{"formula": "a bilayer of WSSe (S-W-Se from the bottom) on MoSe2 in AbA AbA stacking", "case": "sites lettered from the bottom, anions in capitals, strained to a common lattice", "xc": "r2SCAN+rVV10", "remark": "not checked against measurements", "relative energy with respect to AbA BcB stacking [meV per unit cell]": 73.33, "perpendicular distance between facing atomic planes of neighbouring layers [Å]": 3.800, "electrostatic potential of the top vacuum region relative to the bottom one [mV]": 680.1}
{"formula": "Cu (copper)", "sg": "Fm3̄m", "case": "In_Cu–Rh_Cu defect pair, 108-atom host supercell", "xc": "PBEsol on rescaled r2SCAN geometries", "remark": "not checked against measurements; only an order of magnitude, with no vibrational entropy", "base-10 logarithm of the mass-action constant for pair formation at 100 °C (dilute solution, concentrations per host atom)": 2.9, "base-10 logarithm of the mass-action constant for pair formation at 400 °C (dilute solution, concentrations per host atom)": 2.2}
{"formula": "CoSi (cobalt monosilicide)", "sg": "P2₁3", "case": "vacancy-mediated Si self-diffusion jump, d = 2.71 Å, Δ(x, y, z) = (-0.19, 0.31, 0.5) in fractional coordinates", "xc": "r2SCAN", "remark": "not checked against measurements; not relaxed in its magnetic state", "energy barrier Eb [eV]": 1.07}
{"formula": "polar o-phase (Pca21) Hf₀.₅Zr₀.₅O₂ (111) layer between two grounded Ag (111) contacts", "case": "6-cation-layer film, cation-ordered, fcc Ag electrodes strained to the film's lattice, monodomain, sharp interfaces, polarization referenced to the cubic fluorite phase", "xc": "r2SCAN+rVV10", "remark": "not checked against measurements; the electrode is strained by up to 6.6%; an electrode reconstructed", "out-of-plane electric field Ez inside the film (negative if antiparallel to P) [MV/cm]": -4.6}
{"formula": "extra Ru atom in borosilicate glass with four B to 15 Si", "case": "charge state q = +1, electron chemical potential at midgap, average over the cells' most stable sites", "xc": "PBEsol on r2SCAN geometries", "remark": "not checked against measurements; the glass is a bond-switching model", "E_sol (ref. bulk Ru) [eV]": 6.21, "solution energy relative to a free Ru atom [eV]": -1.56}
{"formula": "bixbyite indium oxide", "sg": "Ia3̄", "case": "molybdenum dopant on an indium site, In site with C2 symmetry, charge state +3, free-carrier scattering neglected, defect concentration 1 × 10²⁰ cm⁻³, at 300 K, within the RTA", "xc": "HSE06 (partly with r2SCAN force constants) + T-matrix and Boltzmann transport", "remark": "the same calculation in r2SCAN missed its lab check on dopants that give free carriers; the defect's scattering is probably a little low", "frequency below which phonons contribute 50% of κL [THz]": 1.2, "MFP at the 50% point of the phonon thermal conductivity accumulation function [nm]": 160}
{"formula": "H-covered Si(001)-2×1, strained by +3.0% in its plane", "case": "reaction Si2H6(g) + H* → SiH3* + SiH4(g) (exchange with a surface group; the molecule's Si atom gives one of its own H atoms to the leaving group, and takes the surface's) at a surface Si atom, 2.51 nm² cell", "xc": "HSE06-D3(BJ)//r2SCAN+rVV10", "remark": "not checked against measurements", "adsorption energy of the reactant before it reacts (negative values mean binding) [eV]": -0.55, "E_rxn (separated products vs. separated reactants) [eV]": -0.39, "ΔE_rxn from the separated reactants to the adsorbed products, prior to desorption [eV]": -0.70, "desorption energy of the volatile product [eV]": 0.32}
{"formula": "clean β-Si₃N₄(0001) slab", "case": "N atom (bonded to 2 C and Hf, and to Si of the surface; one of 3 alike) of intact adsorbed Hf(NMe2)4, surface coverage 0.67 nm⁻²", "xc": "PBEsol ΔSCF on r2SCAN+rVV10 geometries", "remark": "its lab check passed, but had no case like this; the surface is metastable, as it has a lower form; partly dissociated, with a bond stretched by over 18%", "nitrogen 1s ionisation energy referred to the adsorbate-free surface's vacuum level after calibration against a single measured line [eV]": 404.80, "XPS chemical shift of N 1s from the substrate component [eV]": 1.99}
{"formula": "α-zirconium monosilicide", "sg": "Pnma", "case": "r²SCAN geometry, b < c < a setting", "xc": "HSE06 + Boltzmann transport with a constant mean free path", "remark": "the same calculation in r2SCAN missed its lab check; a component's sign depends on the scattering that is assumed", "weak-field ordinary Hall coefficient at 295 K with the magnetic field along the a axis [×10⁻¹⁰ m³/C]": -5.91, "ordinary Hall coefficient for B ∥ b and ωcτ ≪ 1 at 295 K (RH < 0 for electrons) [×10⁻¹⁰ m³/C]": -25.1, "RH (ordinary, B → 0, B ∥ c, T = 295 K, negative if electron-like) [×10⁻¹⁰ m³/C]": -1.11, "ordinary Hall effect (OHE) coefficient averaged over orientations at 295 K (weak field, negative for electrons) [×10⁻¹⁰ m³/C]": -10.7}
{"formula": "Ir (iridium)", "sg": "Fm3̄m", "case": "unsupported (111) film with a thickness of 2.22 nm, made, [101̄] transport, 10 ML slab, 300 K", "xc": "RPBE on rescaled r2SCAN geometries", "remark": "not checked against measurements", "Sharvin conductance per width GSh/W at a Fermi-level offset of -0.2 eV [G₀/nm]": 50.0, "Sharvin conductance per width GSh/W at a Fermi-level offset of -0.1 eV [G₀/nm]": 49.9, "Sharvin conductance per width GSh/W at a Fermi-level offset of +0.1 eV [G₀/nm]": 50.6, "Sharvin conductance per width GSh/W at a Fermi-level offset of +0.2 eV [G₀/nm]": 47.5}
{"formula": "encounter complex for gas-phase conversion of CrO₂Cl₂ and AlH₃ into CrH(O)₂Cl and AlH₂Cl by ligand exchange", "case": "total electron spin 0", "xc": "PBE0-D3(BJ)//ωB97X-D3(BJ)", "remark": "not checked against measurements", "relative enthalpy ΔH at 298 K (isolated reactants taken as zero) [kJ mol⁻¹]": -47.1}
{"formula": "HF adsorbed on fluorinated anatase TiO2(001), with 4.7 terminal F per nm²", "case": "coverage 0.78 per nm², intact", "xc": "r2SCAN+rVV10", "remark": "not checked against measurements; the real surface's reconstruction is left out", "adsorbate binding energy Eb (more negative = stronger binding) [eV]": -0.65}
{"formula": "gas-phase reaction AlBr2Cl → AlBrCl + Br", "xc": "r2SCAN-D4//PBE0-D3(BJ)", "remark": "not checked against measurements", "molar enthalpy of reaction at 298 K [kJ mol⁻¹]": 402.3}
{"formula": "Al2O3 on Al0.25Ga0.75N(0001)", "case": "O atom (bonded to 3 Al at 1.78 to 1.93 Å; 3.0 Å from the defect's centre; 5.3 Å into the amorphous Al2O3 from the interface at the Ga face (0001) of Al0.25Ga0.75N) at an O vacancy (charge +1; spin moment 1 μB; 4.8 Å into the amorphous Al2O3 from the interface at the Ga face (0001) of Al0.25Ga0.75N) in a stack", "xc": "r2SCAN ΔSCF on HSE06 geometries", "remark": "atoms' shifts narrowly missed their lab check; one small model of the interface; the glass has partly ordered; the mean of any spin-split line; atoms move off their sites", "O 1s XPS peak shift toward higher binding energy from the average position inside the amorphous Al₂O₃ before the defect is introduced [eV]": 0.60}
{"formula": "a free-standing (001) film of 8 cation layers cut from monoclinic (P21/c) Hf0.5Zr0.5O2", "case": "Hf and Zr in alternate planes, with 2 × (O replaced by 2 F) on each face per 27 Å² cell", "xc": "r2SCAN+rVV10", "remark": "not checked against measurements; the k-mesh can miss a band edge", "bulk-based electron affinity of the surface with the higher vacuum level [eV]": 5.15, "E_vac − E_CBM(bulk) at the face with the lower vacuum level [eV]": 5.06}
{"formula": "SiF₃-OGe(OH)₃ + H₃O⁺ acid hydrolysis reaction (aqueous, Si-O cleavage, SiGe oxide cluster model)", "case": "with 3 extra explicit water molecules and 1 M etchant, via an associative route", "xc": "r2SCAN-D4/SMD//B3LYP-D4", "remark": "this method missed its lab check; probably too high, as the hydronium must stay beside the bond", "G(reactant complex) − G(separated reactants) at 25 °C [kJ mol⁻¹]": 29.7, "ΔG‡(TS1) vs. separated reactants (Si–O formation, 25 °C) [kJ mol⁻¹]": 47.0, "Gibbs free energy at 25 °C of adduct intermediate Int1 referenced to the infinitely separated reactants [kJ mol⁻¹]": 35.1, "ΔG‡(TS2, H transfer) measured from the separated reactants at 25 °C [kJ mol⁻¹]": 42.1, "relative Gibbs energy of the adduct INT2 (25 °C, separated reactants as zero) [kJ mol⁻¹]": 47.4, "ΔG(INT3, adduct) vs. separated reactants at 25 °C [kJ mol⁻¹]": 41.5}
{"formula": "adsorbed Mo(CO)₆ on alpha-cristobalite SiO₂(101), 4.9 single SiOH/nm²", "case": "non-dissociative adsorption, θ = 0.61 nm⁻²", "xc": "HSE06-D3//r2SCAN+rVV10", "remark": "the same calculation in r2SCAN+rVV10 missed its lab check", "adsorbate binding energy Eb (more negative = stronger binding) [eV]": -0.61}
{"formula": "gas-phase reaction CHCCHCCCHCHO → CHCCHCCCH + HCO", "xc": "a collision-limit estimate on CCSD(T)//PBE0-D3(BJ) with Lindemann falloff", "remark": "not checked against measurements", "log10(k_max / s⁻¹) at 300 °C in 100 Pa N₂, with k_max an upper bound on the rate constant": -10.3}
{"formula": "reaction CH₂F(g) → CHF(g) + H(g)", "xc": "PBE0-D3(BJ)//ωB97X-D3(BJ)", "remark": "not checked against measurements", "BDE at 0 K [eV]": 4.24}
{"formula": "Pca2₁ HfO₂ with 6.25% Al on cation sites and compensating vacancies on 1.56% of O sites, dopants filling adjacent cation planes perpendicular to the b axis in turn", "case": "stress-free Hf₃₀Al₂O₆₃ supercell, uniform ferroelectric switching through the tetragonal phase", "xc": "HSE06 on r2SCAN+rVV10 geometries", "remark": "not checked against measurements", "barrier height for polarization switching [meV per formula unit]": 29.3}
{"formula": "low-density a-InGaZnO₄ (ρ = 4.75 g/cm³)", "case": "O atom (bonded to 1 In, 1 Ga and 1 Zn; 2.49 Å from the defect) at an O vacancy holding one H (charge +1; as H on metal; the missing O was bonded to 2 In, 1 Ga and 1 Zn; nearest metals Zn at 2.1 Å, Ga at 2.2 Å, In at 2.6 Å, In at 2.7 Å and Ga at 3.3 Å)", "xc": "HSE06 on r2SCAN geometries", "remark": "such values missed their lab check; a learned potential made the glass; the sign means little, as η is near 1", "oxygen-17 quadrupolar coupling C_Q [MHz]": 4.88}
{"formula": "GaAs (gallium arsenide)", "sg": "F4̄3m", "case": "Si_Ga at the ISF on the (111) plane, charge state +1, relative to its bulk site on the lower-energy side of the polar fault", "xc": "PBEsol on rescaled r2SCAN geometries (VASP)", "remark": "not checked against measurements; uncertain by about 0.005 eV from the potential step across the fault", "E_seg (hexagonal stacking, 0.4 Å from the fault midplane toward the cation face) [eV]": -0.010, "E_site (hexagonal stacking, 2.9 Å from the fault midplane toward the anion face) [eV]": 0.008, "site energy ΔE in a cubic stacking environment, 3.7 Å from the centre of the planar defect towards the cation-terminated face [eV]": -0.014}
{"formula": "bromellite (beryllium oxide)", "case": "molybdenum dopant on a beryllium site", "xc": "r2SCAN", "shortest Mo–O bond length, q = +4 [Å]": 1.77, "Mo dopant offset from the lattice site at q = +4 [Å]": 0.23, "shortest Mo–O bond length, q = +3 [Å]": 1.76, "Mo dopant offset from the lattice site at q = +3 [Å]": 0.27, "shortest Mo–O bond length, q = +2 [Å]": 1.86, "Mo dopant offset from the lattice site at q = +2 [Å]": 0.25}
{"formula": "gas-phase dissociative ionization e⁻ + GaF3(py) → GaF3⁺ + pyridine + 2 e⁻", "case": "py: pyridine", "xc": "ωB97M-V//ωB97X-D3(BJ)", "remark": "not checked against measurements", "thermodynamic energy threshold E_thr at 0 K [eV]": 15.55}